Simulation summary

We ran DFT (r2SCAN) on a V_N defect in the TaN(001)–m-HfO₂(001)–TaN(001) sandwich (4.2 Å inside the electrode from interface 1, at a site bonded to 6 Ta, 7.5×10¹³ per cm²) (remark: one site in one model; not checked against measurements) and found that its formation energy with E_F at the electrode Fermi level, relative to N₂ molecules is 1.55 eV.
We ran DFT (LDA) on bilayer α-In₂Se₃ with AcBbA BcCaB stacking (tetrahedral sides facing each other) (under a vertical pressure of 2 GPa, sites lettered from the bottom, anions in capitals) (remark: not checked against measurements; a layer's own planes slip at some shifts, so it may keep its form only by symmetry) and found that its energy of the valence band top measured from the vacuum level above is -6.519 eV and its conduction band edge E_c relative to the vacuum level on the upper side is -6.024 eV.
When the gas-phase ion-pair formation e⁻ + c-C4F7 → c-C4F6⁺ + F⁻ + e⁻ (parent molecule: heptafluorocyclobutyl radical) is calculated with r2SCAN-D4//ωB97X-D3(BJ) (remark: not checked against measurements), the thermodynamic energy threshold E_thr at 0 K is 9.92 eV.
We ran DFT (r2SCAN) on the hcp Ru(0001) / D022 Al3Ti(112) junction (listed from the bottom up, matched at 13:3 surface cells, strained by up to 2%, each crystal's close-packed rows turned from the last one's by 21°) (remark: an idealized interface) and found that its interface interlayer spacing, Ru below, Al₃Ti above is 2.19 Å, its smallest Ru–Al spacing between the lower Ru and the upper Al₃Ti is 2.44 Å and its smallest Ru–Ti spacing between the lower Ru and the upper Al₃Ti is 2.34 Å.
We ran transition-state theory on HSE06-D3(BJ)//r2SCAN+rVV10 on the reaction Si2H6(g) → Si2H5* + H* (dissociative adsorption) at the two atoms of one dimer (bare Si and bare Si) on clean Si0.75Ge0.25(001)-2×1 (2.41 nm² cell) (remark: r2SCAN+rVV10 missed its lab check on barriers; one random arrangement of the alloy) and found that its base-10 logarithm of the per-site rate (s⁻¹, per free site) of barrier crossing from the gas at 1 Torr and 600 °C is 4.1, its base-10 logarithm of the per-site rate (s⁻¹, per free site) of barrier crossing from the gas at 1 Torr and 800 °C is 3.6, its base-10 logarithm of the per-site rate (s⁻¹, per free site) of barrier crossing from the gas at 1 Torr and 1000 °C is 3.3, its log10 of the rate coefficient in s⁻¹ for crossing the barrier out of the adsorbed state at 400 °C is 9.9, its log10 of the rate coefficient in s⁻¹ for crossing the barrier out of the adsorbed state at 600 °C is 10.2 and its log10 of the rate coefficient in s⁻¹ for crossing the barrier out of the adsorbed state at 800 °C is 10.5.
We ran transition-state theory on r2SCAN+rVV10 on the reaction Si-O + NH3 → Si-NH2 + H-O of one molecule with one Si-O bond in amorphous porous organosilicate (SiCOH) with a 2:3 molar ratio of methyl groups to silicon (Si₂₇C₁₈O₄₅H₅₄ structural model) (at one 1.64 Å bond picked for a low transition state, with the attacked Si bonded to 3 O and 1 C, and the leaving O to 2 Si at an angle of 128° to the bond) (remark: not checked against measurements; the glass is a bond-switching model; no tunnelling or back reaction) and found that its log10 of the pre-exponential factor in s⁻¹ at 25 °C, including the zero-point contribution is 11.5, its base-10 logarithm of the unimolecular rate constant in s⁻¹ for reaction of the pre-reactive complex at 400 °C is 3.1, its log₁₀ k_eff (effective rate per bond in s⁻¹, equilibrium with 1 bar gas, 400 °C) is -2.6, its log10 of the pre-exponential factor in s⁻¹ at 400 °C, including the zero-point contribution is 11.3, its base-10 logarithm of the unimolecular rate constant in s⁻¹ for reaction of the pre-reactive complex at 900 °C is 6.5 and its log₁₀ k_eff (effective rate per bond in s⁻¹, equilibrium with 1 bar gas, 900 °C) is 0.8.
When the aqueous cleavage of the B-N bond of B(NH2)(OH)-NHB(NH2)2 (a cluster model of boron nitride) by OH⁻ (3 further explicit waters, etchant at 1 mol/L, associative path) is calculated with PBE0-D3(BJ)/SMD//B3LYP-D4 (remark: this method missed its lab check), the Gibbs free energy of association of the separated reactants into the reactant complex at 25 °C is 21.3 kJ mol⁻¹, the Gibbs free energy of the first transition state (B-O bond formation) relative to the separated reactants at 25 °C is 85.0 kJ mol⁻¹, the relative free energy ΔG of the adduct IM1 at 25 °C (separated reactants taken as zero) is 43.6 kJ mol⁻¹, the ΔG of TS2 vs. separated reactants (H transfer, 25 °C) is 58.4 kJ mol⁻¹, the ΔG(IM2) relative to isolated reactants (adduct, T = 25 °C) is 50.4 kJ mol⁻¹ and the ΔG(separated reactants → B-N cleavage TS3) at 25 °C is 55.2 kJ mol⁻¹.
We ran r2SCAN-D4/SMD//B3LYP-D4 on the oxidation of the Si–Ge bond in the SiGe cluster model SiH(OH)₂-GeH₃ by H₂O₂ in aqueous solution (3 further explicit waters, etchant at 1 mol/L, multistep oxidation) (remark: this method missed its lab check; the change with temperature is unreliable; ωB97M-V's barriers for Ge and SiGe are far above those from measured etch rates) and found that its log10 of the Eyring rate constant per bond (s⁻¹) at 80 °C and 1 M etchant is 2.1.
We ran optB88-vdW//rev-vdW-DF2 on the reaction CH2* + O* → CH* + OH* on Ru(0001) (remark: not checked against measurements) and found that its ΔE of reaction with adsorbates at infinite separation is 0.12 eV.
When gaseous ZnCpCl (name: chloro(cyclopentadienyl)zinc) is calculated with ωB97M-V//ωB97X-D3(BJ), the ΔE_relax (cation, neutral geometry → rearranged cation geometry) is -0.55 eV.
When hexagonal Al₅W (P6₃22, hexagonal) (0.2 at.% excess W) is calculated with PBEsol + dilute-defect thermodynamics (remark: the same calculation in r2SCAN missed its lab check on diffusion in compounds; a lower path may exist), the effective activation energy for diffusion along c via the W antisite-vacancy pair at 300 °C (formation + migration) is 3.16 eV.
When atomic F adsorbed on bare bixbyite In2O3(111) (coverage 0.56 per nm²) is calculated with ωB97M-V//r2SCAN+rVV10 (remark: not checked against measurements), the binding energy to the surface (negative if bound) is -2.68 eV and the ΔE_ads relative to ½ F₂(g) is -1.87 eV.
We ran LAK on r2SCAN geometries on a Zn atom (bonded to 4 O; 2.23 Å from the defect) at interstitial H (charge -1; as a hydroxyl; nearest metals Zn at 2.2 Å, Ga at 2.5 Å, Ga at 2.7 Å, In at 2.8 Å and Ga at 3.0 Å) in amorphous In-Ga-Zn oxide (In:Ga:Zn = 1:3:2) (remark: such values missed their lab check; a learned potential made the glass; it may ionize in a larger cell; metals trap two of the electrons, and in HSE06 such forms are almost never as stable as charge +1; includes a lasting rearrangement of the glass) and found that its ⁶⁷Zn quadrupolar coupling constant C_Q is 29.2 MHz.
We ran r2SCAN molecular dynamics on the recoil ejection of SiH2 from the surface of H-terminated Si(100)-(2×1) (one H per dimer atom) after addition of 1.7 HCl per nm² (kick along the outward normal to the group SiH2 as a whole, which has 2 Si-Si bonds to the surface and whose Si lies 1.82 Å below the highest atom, 1.18 nm² cell at 0 K, one trajectory after a recoil of 6.457 eV) and found that its SiH₂ kinetic energy perpendicular to the surface at 8.46 fs is 5.52 eV, its SiH₂ kinetic energy perpendicular to the surface at 18.2 fs is 3.71 eV, its SiH₂ kinetic energy perpendicular to the surface at 29.19 fs is 2.10 eV, its SiH₂ kinetic energy perpendicular to the surface at 47.46 fs is 0.61 eV, its SiH₂ kinetic energy perpendicular to the surface at 83.46 fs is 0.16 eV and its SiH₂ kinetic energy perpendicular to the surface at 141.5 fs is 0.11 eV.
When the formation of SiH₃(OH) and SiH(OH)₃ from H₂O and SiH(OH)₂(OSiH₃) in aqueous solution (undissociated molecules at 1 mol/L in pure water, no explicit solvent) is calculated with PBE0-D3(BJ)/SMD//B3LYP-D4 (remark: checked against only a few measurements), the Gibbs free energy of reaction at 25 °C is 4.6 kJ mol⁻¹.
We ran ωB97M(2)//PBE0-D3(BJ) on the gas-phase reaction ReCp(CO)2(PEt3) → ReCp(CO)(PEt3) + CO (remark: not checked against measurements) and found that its bond dissociation enthalpy (BDE) at 298 K is 286.5 kJ mol⁻¹.
When Rh on the Hf site (RhHf) in baddeleyite-type hafnia (net spin 0 μB at charge -1 and 1 μB at charge -2) is calculated with HSE06 + one-dimensional multiphonon theory (remark: the carrier changes its orbital on the way; from an extrapolated curve; such values missed their lab check badly, and real capture can be far faster), the direct MPE electron capture cross section at 300 K (initial charge -1) is 2.9e-17 cm², the direct MPE electron capture cross section at 150 K (initial charge -1) is 7.6e-18 cm², the direct MPE electron capture cross section at 450 K (initial charge -1) is 5e-17 cm², the C_n (300 K, direct multiphonon capture, defect charge q = -1 before capture) is 2.7e-10 cm³/s and the activation energy of the electron capture cross-section near 300 K, charge state -1 is 0.04 eV.
We ran r2SCAN + Boltzmann transport with a constant mean free path on cubic LaRhSi (P2₁3, cubic) (r2SCAN structure) (remark: not checked against measurements) and found that its three-axis average of the transverse orbital MR at a field-mean free path product of 100 T nm is 0.71 %, its three-axis average of the transverse orbital MR at a field-mean free path product of 1000 T nm is 41 %, its longitudinal orbital magnetoresistance Δρ/ρ at Bℓ = 100 T nm, averaged over three axes is 0.30 % and its longitudinal orbital magnetoresistance Δρ/ρ at Bℓ = 1000 T nm, averaged over three axes is 12 %.
We ran r2SCAN+rVV10 on Sc_W point defect in suspended monolayer 2H-WS₂ (remark: such values missed their lab check) and found that its (+/0) thermodynamic transition level above the valence band edge is -0.13 eV, its (+/0) thermodynamic transition level below the conduction band edge is 2.10 eV, its CTL (+1/0) w.r.t. vacuum is -6.08 eV, its (0/-) thermodynamic transition level above the valence band edge is 0.79 eV, its (0/-) thermodynamic transition level below the conduction band edge is 1.18 eV and its CTL (0/-1) w.r.t. vacuum is -5.16 eV.
We ran B2GP-PLYP-D3(BJ)//ωB97X-D3(BJ) on dissociative electron ionisation of an isolated GeH₂F₂ molecule giving neutral GeH₂F, F⁺ and 2 outgoing electrons (remark: not checked against measurements) and found that its thermodynamic energy threshold E_thr at 0 K is 22.90 eV.
We ran hybrid DFT (HSE06) on an Al–vacancy defect pair (AlSi–VO) in sinoite (disilicon dinitride oxide) (charge 0, spin 1/2, about C1 symmetry, nucleus: N with 2 Si at 1.69 to 1.70 Å and 1 Al at 1.80 Å, 3.88 Å from the atom with the most spin) (remark: this charge is never the stable one) and found that its p contribution to the site's PAW-sphere spin magnetisation is 0.017 electrons.
When the initial uptake of HfCl4 after the inhibitor acetic acid (100 Pa; a full layer wherever it stays) on bare Cu(111) versus AlN(0001), with NH2 on three in four of the top Al atoms and NH3 on the rest (precursor at 10 Pa) is calculated with transition-state theory on optB88-vdW//r2SCAN+rVV10 (no better than guessing on published processes) (remark: r2SCAN+rVV10 missed its lab check on sticking probabilities; first steps on ideal surfaces, not a film's selectivity; this approach missed its lab check on selectivity; uptake on Cu(111) is rough), the log10 of the uptake rate ratio of Cu(111) to AlN at 150 °C is 0.0 and the log10 of the uptake rate ratio of Cu(111) to AlN at 250 °C is 0.3.
When (0001)-oriented wurtzite AlN between shorted (001)-oriented platinum electrodes (8 cation planes thick, fcc Pt strained to fit the film, abrupt single-domain model, planes counted from the interface that the polarization points away from) is calculated with r2SCAN+rVV10 (remark: not checked against measurements), the mean net Bader charge on the cations of cation layer 1 is 2.40 e, the mean net Bader charge on the cations of cation layer 2 is 2.40 e, the mean net Bader charge on the cations of cation layer 3 is 2.40 e, the mean net Bader charge on the cations of cation layer 4 is 2.40 e, the mean net Bader charge on the cations of cation layer 5 is 2.40 e and the mean net Bader charge on the cations of cation layer 6 is 2.40 e.
When the reaction NH2* + PhSH → SPh* + NH3 (PhSH = benzenethiol) on amorphous Si₃N₄ with 4.3 NH₂ and 4.3 NH per 100 Å² of surface (1.16 nm² cell, gas at 10 Pa) is calculated with transition-state theory on r2SCAN+rVV10 (remark: this method missed its lab check on sticking probabilities; a lower path may exist; its edge-sharing tetrahedra may be unusually reactive; one patch of a glass that a learned potential made; the slab has a lower form), the log10 of the net rate per site in s⁻¹ at 150 °C, for this reaction in the absence of competing ones is -4.9, the log10 of the net rate per site in s⁻¹ at 250 °C, for this reaction in the absence of competing ones is -4.2, the log10 of the net rate per site in s⁻¹ at 350 °C, for this reaction in the absence of competing ones is -3.7 and the log10 of the net rate per site in s⁻¹ at 450 °C, for this reaction in the absence of competing ones is -3.3.
We ran rev-vdW-DF2 on C_Te point defect in suspended monolayer 2H-MoTe₂ (remark: not checked against measurements) and found that its formation energy when neutral (from graphite and solid Te) is 2.33 eV.
When removal of one neutral bromine atom from gaseous ScBr₂(NH₂)⁻ to leave ScBr(NH₂)⁻ is calculated with ωB97M-V//ωB97X-D3(BJ) (remark: not checked against measurements), the dissociation energy at 0 K is 4.83 eV.
When an In atom (bonded to 5 O; 3.78 Å from the defect) at an O vacancy holding one H (charge -1; as H on metal; the missing O was bonded to 1 In, 1 Ga and 1 Zn; nearest metals In at 1.5 Å, Ga at 1.6 Å, Ga at 2.6 Å, Ga at 3.5 Å and Ga at 3.6 Å) in amorphous InGaZnO₄ (a-InGaZnO₄) is calculated with DFT (r2SCAN) (remark: not checked against measurements; a learned potential made the glass; the structure isn't a minimum in HSE06; metals trap two of the electrons, and in HSE06 such forms are almost never as stable as charge +1; without the cell's charged background, about 0.2 eV higher per unit of positive charge; with the core hole its sign may differ), the initial-state In 1s core-level binding energy shift relative to the In average in the defect-free film is 0.27 eV and the initial-state In 1s core-level binding energy shift relative to the same atom in the defect-free structure is -0.45 eV.
When polar orthorhombic (Pca21) Hf0.5Zr0.5O2 with Y on 6.25% of the cation sites, compensating vacancies on 1.56% of the O sites and uncompensated vacancies on 1.56% of the O sites (stress-free, one quasi-random Hf15Zr15Y2O62 cell, uniform polarization reversal with oxygen crossing the cation planes, through Pbcm) is calculated with r2SCAN+rVV10, the mean anion travel with respect to the cation sublattice is 0.718 Å and the mean effective charge of an anion over its switching displacement is -2.02 e.
When a Zn atom (neighbours O at 1.91, 1.96 and 2.02 Å; H at 1.65 Å; nearest metal Zn at 3.01 Å; 1.65 Å from the defect) at an O vacancy holding two H (charge 0; as two H on metals; the missing O was bonded to 4 Zn; nearest metals Zn at 1.9 Å, Zn at 2.0 Å, Zn at 2.1 Å, Zn at 2.1 Å and Zn at 3.7 Å) in amorphous In-Ga-Zn oxide (In:Ga:Zn = 1:1:4) is calculated with HSE06 on r2SCAN geometries (remark: such values missed their lab check; a learned potential made the glass; includes a lasting rearrangement of the glass), the ⁶⁷Zn quadrupolar coupling constant C_Q is -14.1 MHz and the EFG asymmetry parameter η is 0.33.
When the reaction H* → H(g) (desorption of a radical) at a surface C atom at a step's edge on H-covered 4H-SiC(0001) with bilayer steps (2.62 nm² cell) is calculated with HSE06-D3(BJ)//r2SCAN+rVV10 (remark: not checked against measurements), the desorption reaction energy is 4.49 eV.
When the band of the Al-F stretch of F bonded to Al (mixed with the motion of the slab's own bonds; 7 modes per cell) on fluorinated α-Al2O3(0001), with 5.1 terminal F and 5.1 bridging F per nm² (1.4 nm² cell) is calculated with r2SCAN+rVV10 (remark: such values missed their lab check in r2SCAN+rVV10), the lowest harmonic frequency in the band is 918 cm⁻¹ and the upper end of the band's harmonic frequency range is 945 cm⁻¹.
When substitutional Be (BeC) in cubic C (carbon) (Fd3̄m, cubic) is calculated with r2SCAN with HSE06 band edges (remark: the host's gap may be too narrow), the (+/0) thermodynamic transition level above the valence band edge is 0.65 eV, the (+/0) thermodynamic transition level below the conduction band edge is 4.64 eV, the (0/-) thermodynamic transition level above the valence band edge is 1.20 eV and the (0/-) thermodynamic transition level below the conduction band edge is 4.10 eV.